Computed values

* C-substituted cubic BN (F-43m) ([C] = 5.3×10²¹ cm⁻³, 6.25% of B sites), neutral dopants in a periodic supercell, lattice constants fixed at the undoped r2SCAN values, 3m site symmetry, without SOC: TASK on r2SCAN geometries (remark: not checked against measurements; the valence band edge is ill-defined) mean energy of the minority-spin C p level in the conduction band (above the valence band edge) 5.84 eV, bottom of the minority-spin C p level in the conduction band (above the valence band edge) 5.10 eV, top of the minority-spin C p level in the conduction band (above the valence band edge) 6.10 eV, filling of the minority-spin C p level in the conduction band 0.0 %, share on C of the minority-spin C p level in the conduction band 43 %